{"compound": "AlB₅P₅N", "space_group": "P31m, no. 157", "method": "PBEsol+D3", "CBM effective mass [m_e]": 0.33}
{"compound": "Mg₂Cd₂CaZnO₆", "space_group": "Cm, no. 8", "method": "r2SCAN meta-GGA", "CBM effective mass [m_e]": 0.29}
{"compound": "Sr₂PbBaHF₇", "space_group": "Pm, no. 6", "method": "DFT (PBEsol)", "CBM effective mass [m_e]": 0.95}
{"compound": "HfGeSi2N4O2", "space_group": "P1", "method": "DFT (PBE)", "remark": "doubtful", "CBM effective mass [m_e]": 1.06}